Within ωB97M-V/SMD//B3LYP-D4, the fourth intermediate in the aqueous oxidation of the Cd-Te bond of Cd(OH)(H2O)2-TeH (a cluster model of CdTe) by H2O2 (3 further explicit waters, etchant at 1 mol/L, multistep oxidation; at this point: with the bond whole and a new group other than water on the metal after the oxidant has split) is found to have a Cd–Te(leaving group) Wiberg bond index of 0.26, an intrinsic atomic orbital partial charge on the central cadmium atom of 1.48 e and an intrinsic atomic orbital (IAO) charge of the departing tellurium of 0.62 e.